Simulation summary

We ran TM on Sb$_{\mathrm{Ga}}$[0] (site 5 of 5) in InGa$_{5}$AsSb$_{5}$ [P3m1] (relative to the pure elements, supercell of 36 atoms) (remark: doubtful: it includes the strain energy of another functional's geometry) and found that its formation energy is 1.7 eV.
When the (101) surface of Zr4NiGa [P4/mcc] (8.2 Å film) is calculated with r²SCAN+rVV10, the surface energy is 2.0 J/m2.
When a neutral Cd-on-Te antisite (site 2 of 2) in Cd7Se5Te2 [R3m] (42-atom cell, from the pure elements) is calculated with SCAN+rVV10 (remark: doubtful: it includes the strain energy of another functional's geometry), the formation energy is 2.7 eV.
We ran r²SCAN+SOC on the (11$\bar{2}$0) face of Y$_{4}$CuZn$_{2}$Ga [R$\bar{3}$m] (12.4 Å thick film) (remark: doubtful: it includes the strain energy of another functional's geometry) and found that its surface energy is 1.1 J/m2.
We ran DFT (PBEsol) on Nb$_{\mathrm{Cu}}$ in chalcopyrite-type CuPN$_{2}$ (site fraction 1/10) and found that its substitution energy is 3.1 eV.
When ordered NiGe$_{0.25}$Si$_{0.75}$ [Pmn2$_{1}$] is calculated with DFT (PBEsol), the lowest optical phonon at the zone centre (negative if imaginary) is 118.6 cm⁻¹.
When the (100) face of HfPd$_{2}$Cu [Pmmn] (4.5 Å thick film) is calculated with HSE06 hybrid DFT, the calculated band gap is 0.0 eV.
We ran r2SCAN meta-GGA on Mg$_{4}$Ag$_{8}$Ga$_{4}$OF$_{27}$ [Pm] and found that its lattice constant a is 7.571 Å, its lattice constant b is 7.242 Å and its lattice constant c is 10.21 Å.
We ran DFT (PBEsol) on the (11$\bar{2}$0) face of CsGaBiH [P3m1] (11.3 Å thick film) and found that its ionization energy is 3.7 eV.
We ran rVV10 on NbV$_{2}$S$_{6}$ [P$\bar{3}$1m] and found that its volume is 19 Å³/atom.
We ran PET-OMat-S (machine-learned potential) on La$_{\mathrm{Ba}}$[0] in BaLa$_{2}$O$_{4}$ [Cmcm] (relative to the pure elements, supercell of 28 atoms) and found that its formation energy is -0.4 eV.
We ran DFT (PBEsol) on Gd$_{\mathrm{La}}$ in La$_{2}$Cu$_{2}$O$_{5}$ [Pbam] (site fraction 1/8) (remark: doubtful: the result may have an error that comes from the set-up or the analysis) and found that its mean distance from the doped site to its 10 nearest neighbours is 2.592 Å.
We ran HISS on the (110) face of Pt$_{3}$AuZn$_{4}$ [P4/mmm] (6.0 Å thick film) (remark: doubtful: it includes the strain energy of another functional's geometry) and found that its surface energy is 1.6 J/m2.
When Te$_{\mathrm{Sb}}$ in ordered Ga$_{0.5}$Al$_{0.5}$Sb [C222] (6.25% Te doping) is calculated with DFT (PBEsol), the density of states within about 0.4 eV of the Fermi level is 0.378 states/eV per atom.
When the (10-10) surface of Mg3Y3CuGe2 [P-62m] (18.6 Å film) is calculated with WC, the calculated band gap is 0.0 eV.
When the (001) face of KInS [Cmcm] (6.0 Å thick film) is calculated with HSE06 hybrid DFT, the electron affinity is 2.1 eV.
We ran HISS on the (110) face of NaCl-type NpS (9.6 Å thick film) and found that its net magnetic moment is 2.1 μB/atom.
We ran HSE12s on Zr$_{4}$InN$_{2}$ [Cmcm] and found that its density of states within about 0.4 eV of the Fermi level is 0.319 states/eV per atom.
We ran MACE-MPA-0 (machine-learned potential) on RbSbO$_{2}$ [C2/c] and found that its formation energy is -1.7 eV/atom.
When the (11$\bar{2}$0) face of CaZn [R$\bar{3}$m] (4.3 Å thick film) is calculated with HSEsol (remark: doubtful: it includes the strain energy of another functional's geometry), the surface energy is 0.7 J/m2.
When Mg$_{\mathrm{Hf}}$ (15-fold site) in Hf$_{5}$Si$_{3}$ [P6$_{3}$/mcm] (site fraction 1/20) is calculated with r²SCAN+rVV10 (remark: doubtful: it includes the strain energy of another functional's geometry), the substitution energy is 1.5 eV.
When the (100) surface of Sc2HfGe2 [P4/mbm] (3.6 Å film) is calculated with AM05, the work function is 3.0 eV.
When P$_{\mathrm{O}}$ (2-fold site) in In$_{2}$Ti$_{2}$O$_{7}$ [C2/m] (site fraction 1/21) is calculated with r2SCAN meta-GGA, the net spin moment of the cell is 1 μB and the largest spin moment on one atom is 0.364 μB.
When the (0001) face of ScZr$_{3}$In$_{3}$ [P6$_{3}$/m] (4.9 Å thick film) is calculated with DFT (PBEsol), the calculated band gap is 0.0 eV.
When ordered HfTaSeTe$_{2.5}$S$_{0.5}$ [Cm] is calculated with HSE06 hybrid DFT (remark: doubtful: it includes the strain energy of another functional's geometry), the formation energy is -0.9 eV/atom.
We ran PBEsol+DMFT on Zn$_{\mathrm{Fe}}$ in edgarite (Nb$_{3}$FeS$_{6}$) (site fraction 1/4) (remark: doubtful: the result may owe much to the strain of another method's geometry) and found that its largest lasting moment of a d shell in the paramagnet is 1.336 μB and its largest instantaneous moment of a d shell is 1.977 μB.
When the (001) face of ZrIr$_{2}$Si [Cmcm] (13.8 Å thick film) is calculated with HSE06 hybrid DFT (remark: doubtful: it includes the strain energy of another functional's geometry), the surface energy is 2.8 J/m2.
When Na substituting for Hf in HfNb2C2 [C2/m] (1 in 7) is calculated with HSE06 hybrid DFT, the density of states within about 0.4 eV of the Fermi level is 0.319 states/eV per atom.
We ran DFT (PBEsol) on BaMnRhP2(100) surface [#119] (7.8 Å thick) and found that its work function is 3.9 eV.
We ran DFT-LDA on vanadium replacing Nb in TaNbC [P3m1] (25% V doping) and found that its density of states within about 0.4 eV of the Fermi level is 0.436 states/eV per atom.
We ran SOGGA on ZrCuSn [P6$_{3}$mc] and found that its density of states within about 0.2 eV of the Fermi level is 0.459 states/eV per atom.
When the (11$\bar{2}$0) face of La$_{2}$RuAlO$_{6}$ [R$\bar{3}$] (11.1 Å thick film) is calculated with DFT (PBEsol), the density of states within about 0.2 eV of the Fermi level is 0.417 states/eV per atom, the spin polarisation near the Fermi level is -89.74 % and the largest spin moment on one atom is 0.643 μB.